First-principles data

* amorphous InGaZnO4 (a-InGaZnO4), In atom (neighbours O at 2.08, 2.09, 2.17, 2.22, 2.25 and 2.29 Å; nearest metal Zn at 3.13 Å; 5.13 Å from the defect) at interstitial H (charge 0; as H on metal; nearest metals Zn at 1.7 Å, Zn at 1.7 Å, Ga at 3.1 Å, Ga at 3.2 Å and Zn at 3.4 Å): HSE06 on r2SCAN geometries (remark: a learned potential made the glass; the structure isn't a minimum in HSE06; this method's Ga and In couplings were 30 to 70% too small in two measured radicals; the isotropic part lacks core polarization; this form is never the stable one in HSE06) ¹¹⁵In hyperfine tensor average (A_xx + A_yy + A_zz)/3 -20.0 MHz, principal value of A(¹¹⁵In) with the smallest magnitude -19.4 MHz, ¹¹⁵In HFCC (intermediate-magnitude principal component) -20.1 MHz, principal ¹¹⁵In hyperfine coupling constant of greatest magnitude -20.4 MHz
* bond scission of adsorbed CHNH that gives CNH* and H* on molybdenum (110): harmonic transition-state theory on rev-vdW-DF2 (remark: this method missed its lab check on barriers) lg(k_fwd/s⁻¹) at 200 °C 2.6, lg(k_fwd/s⁻¹) at 300 °C 4.5, lg(k_fwd/s⁻¹) at 400 °C 5.9, common logarithm of the rate constant of the back reaction in s⁻¹ per site, at 300 °C and unit coverages 3.1
* extra Pb atom in porous organosilicate glass (SiCOH) with two methyl groups to three Si, averaged over the lowest-energy site in each cell: r²SCAN (remark: not checked against measurements; the glass is a bond-switching model) charge-state transition level (2+/+) referenced to the VBM 1.65 eV, charge-state transition level (+/0) referenced to the VBM 3.45 eV
* Co(CO)3(NO) adsorbed on Ru(0001), with a quarter layer of O in hcp hollows (2×2), coverage 0.99 per nm², intact: r2SCAN+rVV10 E_def(surface) 0.89 eV, adsorbate preparation energy 2.58 eV, E_int between the deformed adsorbate and surface -7.02 eV, nonlocal dispersion contribution to the adsorption energy -0.90 eV
* clean Si(100) surface in the p(2×2) buckled-dimer reconstruction, etch step (*Si)2(*SiCl)SiCl → the surface without it + SiCl2(g) (SiCl2 leaving, with its neighbour's Cl; once the site has reacted with 1 Cl2), 1.18 nm² surface cell: rev-vdW-DF2//r2SCAN+rVV10 (remark: r2SCAN+rVV10 missed its lab check on barriers; for the first to leave a perfect terrace; it's only for a move to another site; the saddle may be that of another motion) reaction barrier 3.12 eV, E_TS − E_products(ads) 0.72 eV, overall barrier including desorption (largest rise from any state to a later one) 4.70 eV
* methylated amorphous SiO2 (a model of SiOCH), with 2.8 Si-CH3 and 1.4 OH per nm², reaction O-H* + HfCp2Cl2 → O-Hf(C5H5)2Cl* + HCl (HfCp2Cl2 = dichlorobis(cyclopentadienyl)hafnium), 1.45 nm² cell, gas at 10 Pa: transition-state theory on HSE06-D3(BJ)//r2SCAN+rVV10 (remark: r2SCAN+rVV10 missed its lab check on sticking probabilities; one patch of a glass that a learned potential made; the slab may have a lower form) Arrhenius activation energy at 250 °C, relative to the adsorbed state 0.61 eV, common logarithm of the forward reaction rate coefficient (per second, from the adsorbed state) at 250 °C 5.8, log10 of the rate constant of the reverse reaction in s⁻¹ at 250 °C 8.3, log10 of the reactive sticking probability at 250 °C -3.4
* initially clean NiSi(010) (Pnma setting, b the shortest axis) after adsorption of 10.6 I/nm², 1.13 nm² surface cell: r2SCAN+rVV10 (remark: a rebuilt layer, which a real surface needn't reach; from a provisional projection; the starting surface has a lower form) average ICOHP per intact back bond to Ni or Si prior to modification, for surface Si subsequently coordinated by 1 added I -2.24 eV, post-modification mean ICOHP of intact back-bonds to Ni and Si at surface Si sites with 1 added I -2.27 eV
* loss of one Cl atom from adsorbed SiClI3 to the surface, forming SiI3* and Cl*, on Si-terminated NbSi2(10-12): rev-vdW-DF2 (remark: not checked against measurements) reaction energy E_rxn, non-interacting separate adsorbates -1.44 eV
* initial complex formed between SiCl(CH3)3 and SiH2 in the gas phase en route to the insertion product CH3Si(CH3)2SiH2Cl, S = 0: PBE0-D3(BJ)//ωB97X-D3(BJ) (remark: not checked against measurements) relative enthalpy ΔH at 298 K (isolated reactants taken as zero) -55.7 kJ/mol
* ZrSi2-type LuGe2, orientation-averaged, single crystal, diffuse surface scattering (p = 0): r2SCAN + a Boltzmann size-effect model (remark: not checked against measurements; its bulk resistivity comes from a calculation that missed its lab check) 295 K resistivity of a 5 nm-thick film 43.5 uOhm cm, 295 K resistivity of a 10 nm-thick film 35.7 uOhm cm, 295 K resistivity of a 20 nm-thick film 31.7 uOhm cm, 295 K resistivity of a 50 nm-thick film 29.5 uOhm cm
* the intermediate in the aqueous cleavage of the Si-Si bond of Si(GeH3)(SiH3)(OH)-SiH3 (a cluster model of SiGe) by HF, 3 further explicit waters, etchant at 1 mol/L, associative path; at this point: adduct: ωB97M-V/SMD//B3LYP-D4 WBI(Si–Si_leaving) 0.94, intrinsic atomic orbital partial charge on the central silicon atom 0.82 e, IAO atomic charge on the departing Si atom 0.32 e, Wiberg bond order of the new Si–F bond 0.38
* AlHF2 adsorbed on CoAl(110) exposing both Al and Co atoms: r2SCAN+rVV10//rev-vdW-DF2 (remark: the same calculation in rev-vdW-DF2 missed its lab check; the slab's lower magnetic state isn't used) adsorption energy ΔE_ads (exothermic negative) -3.05 eV, formation energy w.r.t. Al(s) + HF(g) + H2(g) -5.22 eV
* the reaction cyclo[CH(Si)CHCHCHCH]* → (Cp)* + Si* on Si-terminated Mo3Si(110): harmonic transition-state theory on RPBE//rev-vdW-DF2 lg(k_fwd/s⁻¹) at 200 °C 7.9, lg(k_fwd/s⁻¹) at 300 °C 8.7, lg(k_fwd/s⁻¹) at 400 °C 9.2, common logarithm of the rate constant of the back reaction in s⁻¹ per site, at 300 °C and unit coverages 8.2
* bare Ru(0001) surface relative to amorphous HfO2 with 6.7 OH nm⁻², initial uptake of (cyclopentadienyl)trimethoxohafnium after the inhibitor bis(dimethylamino)dimethylsilane (100 Pa; a full layer wherever it stays), precursor pressure at the surface 10 Pa: transition-state theory on r2SCAN+rVV10 (no better than guessing on published processes) (remark: this method missed its lab check on sticking probabilities; first steps on ideal surfaces, not a film's selectivity; one patch of a glass that a learned potential made; this approach missed its lab check on selectivity; uptake on HfO2 is rough; uptake on Ru(0001) may be too high) log10(R_Ru(0001)/R_HfO2) for uptake at 150 °C -0.8, log10(R_Ru(0001)/R_HfO2) for uptake at 250 °C -0.4, log10(R_Ru(0001)/R_HfO2) for uptake at 350 °C -0.2
* single Hf atom on free-standing monolayer 1H-MoS2 with a V_MoS6 vacancy complex (one Mo and its six S neighbours missing), adatom at its adsorption site, supercell with 74 sheet atoms: r2SCAN+rVV10 HOMO level, with the atom-side vacuum level as zero -5.77 eV, lowest unoccupied molecular orbital (LUMO) energy with respect to the vacuum on the atom's side of the sheet -5.63 eV
* isolated neutral Tc–Cd atom pair, spin-polarized (unrestricted), lowest state found: scalar-relativistic r2SCAN ⟨S**2⟩ at r = 1.4 Å 0.82, ⟨S**2⟩ at r = 1.5 Å 0.82, ⟨S**2⟩ at r = 1.6 Å 3.87, ⟨S**2⟩ at r = 1.8 Å 3.87, ⟨S**2⟩ at r = 2 Å 3.88, ⟨S**2⟩ at r = 2.2 Å 8.82